DFT results

| formula | functional | energy relative to the Pbca structure [meV/atom] |
|---|---|---|
| anatase HfO2 | MACE-MPA-0 (machine-learned potential) | -3.28 |